{"compound": "magnesium on gallium's site with extra hydrogen near the interface of amorphous SiO2 on amorphous InGaZnO4, model 2", "system": "3.9 Å deep in a-InGaZnO4, measured from interface 1", "method": "DFT-HSE06", "remark": "one site in one model; not checked against measurements", "passivation reaction energy (negative if exothermic) exchanging atoms with H2 molecules (Fermi level at mid-gap of amorphous InGaZnO4) [eV]": -2.15}
{"compound": "substitutional gallium (Ga_In) with additional hydrogen near the a-HfO2/a-In2O3 heterointerface", "system": "3.1 Å deep in a-In2O3, measured from interface 1", "method": "DFT-HSE06", "remark": "one site in one model; not checked against measurements", "passivation reaction energy (negative if exothermic) exchanging atoms with H2 molecules (Fermi level at mid-gap of amorphous In2O3) [eV]": -2.36}
{"compound": "Si dangling bond (backed by two Si and one O) with added H near the interface of HfO2/SiO2 on Si(001) (model 2)", "system": "top interface SiO2/Si(001), no. 1, 0.6 Å on the Si side", "method": "DFT-HSE06", "remark": "one site in one model; a lower structure may be missing; this method missed its lab check", "passivation reaction energy (negative if exothermic) exchanging atoms with H2 molecules (Fermi level at mid-gap of Si) [eV]": -1.38}
{"compound": "Si vacancy with added H near the interface of SiO2 on Si(001) (model 3)", "system": "depth in Si = 3.4 Å, relative to interface 1", "method": "HISS", "remark": "one site in one model; a nearby site is lower; a lower state of another sort isn't counted; includes a wider rearrangement of the stack; not checked against measurements", "passivation reaction energy (negative if exothermic) exchanging atoms with H2 molecules (Fermi level at mid-gap of Si) [eV]": -0.63}
{"compound": "O vacancy with added H near the amorphous HfO2/amorphous InGaZn4O7 interface", "system": "1.8 Å deep in a-InGaZn4O7, measured from interface 1", "method": "DFT-r2SCAN", "remark": "one site in one model; a lower structure may be missing; the passivant doesn't stay bonded at the defect; not checked against measurements", "passivation reaction energy (negative if exothermic) exchanging atoms with H2 molecules (Fermi level at mid-gap of amorphous InGaZn4O7) [eV]": -1.29}
{"compound": "Si vacancy with added H near the interface of SiO2 on the polar faces of 4H-SiC", "system": "3.2 Å deep in 4H-SiC, interface 1, Si-face (0001) 4H-SiC/SiO2", "method": "HISS", "remark": "one site in one model; the defect moves or rebonds away from this site; not checked against measurements", "passivation reaction energy (negative if exothermic) exchanging atoms with H2 molecules (Fermi level at mid-gap of 4H-SiC) [eV]": -1.73}
{"compound": "substitutional tungsten (W_Ga) with additional hydrogen near the a-HfO2/a-InGa3Zn2O8 heterointerface", "system": "1.5 Å deep in a-InGa3Zn2O8, measured from interface 1", "method": "DFT-r2SCAN", "remark": "one site in one model; includes a wider rearrangement of the stack; not checked against measurements", "passivation reaction energy (negative if exothermic) exchanging atoms with H2 molecules (Fermi level at mid-gap of amorphous InGa3Zn2O8) [eV]": -2.59}
{"compound": "N dangling bond (backed by two Si) with added H near the interface of SiO2 on Si3N4 (model 2)", "system": "1.2 Å deep in a-Si3N4, measured from interface 2", "method": "HISS", "remark": "one site in one model; a lower structure may be missing; not checked against measurements", "passivation reaction energy (negative if exothermic) exchanging atoms with H2 molecules (Fermi level at mid-gap of amorphous Si3N4) [eV]": -2.41}
{"compound": "an O dangling bond (backed by one Si) with added H near the interface of SiO2 on Si0.75Ge0.25(001) strained to Si", "system": "5.4 Å into the amorphous SiO2 from interface 1", "method": "DFT-HSE06", "remark": "one site in one model; a lower structure may be missing; this method missed its lab check", "passivation reaction energy (negative if exothermic) exchanging atoms with H2 molecules (Fermi level at mid-gap of Si0.75Ge0.25) [eV]": -2.30}
{"compound": "a Si dangling bond (backed by two Si and one O) with added H near the interface of Al2O3 on Si(001)", "system": "0.6 Å into the Si from interface 1, the upper (001) face of Si against Al2O3", "method": "DFT-HSE06", "remark": "one site in one model; a lower structure may be missing; this method missed its lab check", "passivation reaction energy (negative if exothermic) exchanging atoms with H2 molecules (Fermi level at mid-gap of Si) [eV]": -1.15}
{"compound": "W_In-H complex near the amorphous Al2O3/bixbyite In2O3(001) interface", "system": "located in bixbyite-type In2O3 at a distance of 6.6 Å from interface 1", "method": "HISS", "remark": "one site in one model; the passivant doesn't stay bonded at the defect; an unsure charge correction; not checked against measurements", "passivation reaction energy (negative if exothermic) exchanging atoms with H2 molecules (Fermi level at mid-gap of bixbyite In2O3) [eV]": -1.33}
{"compound": "substitutional magnesium (Mg_Ga) with additional hydrogen near the a-Al2O3/a-InGaZnO4 heterointerface", "system": "2.3 Å deep in a-InGaZnO4, measured from interface 1", "method": "DFT-HSE06", "remark": "one site in one model; includes a wider rearrangement of the stack; not checked against measurements", "passivation reaction energy (negative if exothermic) exchanging atoms with H2 molecules (Fermi level at mid-gap of amorphous InGaZnO4) [eV]": -2.15}
{"compound": "regular As-As bond with added 2 H near the interface of Al2O3 on As-terminated In0.5Ga0.5As(001)", "system": "interface 1 (Al2O3 on the upper As-terminated In0.5Ga0.5As(001) face), 1.2 Å into the In0.5Ga0.5As", "method": "DFT-HSE06", "remark": "one site in one model; includes a wider rearrangement of the stack; not checked against measurements", "passivation reaction energy (negative if exothermic) exchanging atoms with H2 molecules (Fermi level at mid-gap of In0.5Ga0.5As) [eV]": 0.02}
{"compound": "a Ga dangling bond (backed by three N) with added H near the interface of Al2O3 on Al0.25Ga0.75N(0001)", "system": "0.8 Å into the Al0.25Ga0.75N from interface 1, the Ga face, (0001), of Al0.25Ga0.75N against Al2O3", "method": "DFT-HSE06", "remark": "one site in one model; a lower structure may be missing; not checked against measurements", "passivation reaction energy (negative if exothermic) exchanging atoms with H2 molecules (Fermi level at mid-gap of Al0.25Ga0.75N) [eV]": 0.18}
{"compound": "O vacancy with added H near the amorphous Al2O3/amorphous InGa3Zn2O8 interface", "system": "2.6 Å deep in a-InGa3Zn2O8, measured from interface 1", "method": "HISS", "remark": "one site in one model; includes a wider rearrangement of the stack; a lower structure may be missing; the passivant doesn't stay bonded at the defect; not checked against measurements", "passivation reaction energy (negative if exothermic) exchanging atoms with H2 molecules (Fermi level at mid-gap of amorphous InGa3Zn2O8) [eV]": -1.75}
{"compound": "Al on In's site with added H near the interface of amorphous Al2O3 on amorphous In3GaZn2O8", "system": "0.1 Å into the amorphous Al2O3 from interface 1", "method": "HISS", "remark": "one site in one model; includes a wider rearrangement of the stack; not checked against measurements", "passivation reaction energy (negative if exothermic) exchanging atoms with H2 molecules (Fermi level at mid-gap of amorphous In3GaZn2O8) [eV]": -2.37}
{"compound": "P on Si's site with added H near the interface of HfO2/SiO2 on Si0.75Ge0.25(001) strained to Si", "system": "distance into Si0.75Ge0.25 from interface 1: 3.1 Å (upper (001) face of Si0.75Ge0.25, SiO2 overlayer)", "method": "HISS", "remark": "one site in one model; the passivant doesn't stay bonded at the defect; not checked against measurements", "passivation reaction energy (negative if exothermic) exchanging atoms with H2 molecules (Fermi level at mid-gap of Si0.75Ge0.25) [eV]": 0.73}
{"compound": "O-centered Al₂O dangling bond near the monolayer MoS2–amorphous Al2O3 interface after H addition", "system": "1.2 Å deep in a-Al2O3, measured from interface 1", "method": "r2SCAN+rVV10", "remark": "one site in one model; a lower structure may be missing; not checked against measurements", "passivation reaction energy (negative if exothermic) exchanging atoms with H2 molecules (Fermi level at mid-gap of monolayer MoS2) [eV]": -2.22}
{"compound": "an O vacancy with added H near the interface of amorphous Al2O3 on β-Ga2O3(-201)", "system": "1.1 Å into the β-Ga2O3 from interface 1", "method": "DFT-r2SCAN", "remark": "one site in one model; not checked against measurements", "passivation reaction energy (negative if exothermic) exchanging atoms with H2 molecules (Fermi level at mid-gap of β-Ga2O3) [eV]": -0.89}
{"compound": "substitutional nitrogen (N_O) with additional hydrogen near the a-HfO2/a-In3GaZn2O8 heterointerface", "system": "6.4 Å deep in a-In3GaZn2O8, measured from interface 1", "method": "DFT-HSE06", "remark": "one site in one model; includes a wider rearrangement of the stack; the passivant doesn't stay bonded at the defect; not checked against measurements", "passivation reaction energy (negative if exothermic) exchanging atoms with H2 molecules (Fermi level at mid-gap of amorphous In3GaZn2O8) [eV]": -2.05}
{"compound": "Mg on Zn's site with added H near the interface of amorphous Al2O3 on amorphous InGaZn4O7", "system": "2.4 Å into the amorphous InGaZn4O7 from interface 1", "method": "DFT-HSE06", "remark": "one site in one model; not checked against measurements", "passivation reaction energy (negative if exothermic) exchanging atoms with H2 molecules (Fermi level at mid-gap of amorphous InGaZn4O7) [eV]": -1.67}
{"compound": "O vacancy with added 2 H near the interface of HfO2 on Si(001)", "system": "0.3 Å into the amorphous HfO2 from interface 1, the upper (001) face of Si against HfO2", "method": "DFT-r2SCAN", "remark": "one site in one model; the defect moves or rebonds away from this site; a nearby site is lower; not checked against measurements", "passivation reaction energy (negative if exothermic) exchanging atoms with H2 molecules (Fermi level at mid-gap of Si) [eV]": -0.56}
{"compound": "O-centered Hf₂O dangling bond near the monolayer WSe2–amorphous HfO2 interface after H addition", "system": "1.6 Å deep in a-HfO2, measured from interface 1", "method": "r2SCAN+rVV10", "remark": "one site in one model; a lower structure may be missing; not checked against measurements", "passivation reaction energy (negative if exothermic) exchanging atoms with H2 molecules (Fermi level at mid-gap of monolayer WSe2) [eV]": -0.92}